Simulation summary

According to DFT (PBEsol), the (110) surface of IrPtNi3Al5 (space group P4mm) (8.2 Å film) has an electronic DOS in a window of about ±0.2 eV centered on the Fermi energy of 0.450 states/eV per atom.
At the r2SCAN+rVV10 level, the CaCo4Sn6 (001) surface (space group I-42m) (13.9 Å film) shows an electronic DOS in a window of about ±0.2 eV centered on the Fermi energy of 0.557 states/eV per atom.
At the HSEsol level, the η-AuSn4 (010) surface (space group Ccce) (11.8 Å film) (remark: doubtful) shows an electronic DOS in a window of about ±0.2 eV centered on the Fermi energy of 0.428 states/eV per atom.
According to HSE06 hybrid DFT, the NiTi martensite (100) surface (5.6 Å film) has an electronic DOS in a window of about ±0.2 eV centered on the Fermi energy of 0.515 states/eV per atom.